First-principles data

Task: estimate the r2SCAN+rVV10 result for a short-circuited TaN(111)/Zn0.67Mg0.33O(0001)/TaN(111) capacitor with a wurtzite film and N-terminated electrodes (abrupt single-domain model, film of 8 cation layers, zigzag-chain ordering of the minority cation, NaCl-type TaN coherently strained to the film, at the interface where P points from the film into the electrode) (remark: not checked against measurements; an electrode reconstructed).
Answer: density of atomic contacts across the interface between film-side Zn and electrode-side N 7.3 per nm², length of the shortest contact between zinc in the film and nitrogen in the electrode 2.01 Å, average length of interfacial contacts between Zn atoms of the film and N atoms of the electrode 2.01 Å, density of atomic contacts across the interface between film-side Mg and electrode-side N 3.7 per nm², length of the shortest contact between magnesium in the film and nitrogen in the electrode 2.08 Å and average length of interfacial contacts between Mg atoms of the film and N atoms of the electrode 2.08 Å